Task: estimate the HSE06 result for the Si_Ga–V_Ga center in zinc-blende GaP (No. 216) (charge -1, spin 1/2, about C1 symmetry, nucleus: P with 4 Ga at 2.36 to 2.38 Å, 3.84 Å from the atom with the most spin, the higher in isotropic coupling's size of 2 such) (remark: the isotropic part lacks core polarization).
Answer: principal ³¹P hyperfine value (smallest in size) 24.3 MHz, principal ³¹P hyperfine value (middle in size) 25.1 MHz and principal ³¹P hyperfine value (largest in size) 70.3 MHz